r2SCAN+rVV10 predicts that the reaction Ca-O + NH3 → Ca-NH2 + H-O of one molecule with one Ca-O bond in amorphous CaMgSi2O6 (at one 2.38 Å bond picked for a low transition state, with the attacked Ca bonded to 5 O, and the leaving O to 1 Si and 3 Ca at angles of 112°, 118° and 136° to the bond, in the product) (remark: a learned potential made the glass; other bonds change too) has a distance from the attacked Ca to the leaving O of 3.37 Å, a distance from the attacked Ca to the molecule's N of 2.27 Å, a distance from the molecule's N to the transferred H of 2.97 Å and a distance from the leaving O to the transferred H of 0.99 Å.